r²SCAN+rVV10 gives monoclinic KGe$_3$P$_3$ in C2/m a shear modulus of 17 GPa and an elastic modulus of 43 GPa.

r²SCAN+U gives cubic K$_2$CaOsO$_6$ in Fm-3m a shear modulus of 52 GPa and an elastic modulus of 131 GPa.

In experiments on TiF4 (Pnma), the density is 2.798 g/cm³ (293.7 K). r²SCAN+U+rVV10 gives triclinic TiF$_4$ (titanium(IV) fluoride) in P1 a mass density of 3.02 g/cm³ and an E$_{hull}$ (compound itself excluded from the hull) of 51 meV/atom.

DFT (r2SCAN) gives tetragonal MnIn$_4$As$_5$ in I-4 a maximum local moment m$_{max}$ of 3.93 μ_B, a J$_s$ of 0.17 T, a magnitude of the spin polarisation P at the Fermi energy of 100 % and an energy advantage of parallel spin alignment over the best alternative arrangement of 70 meV per magnetic atom.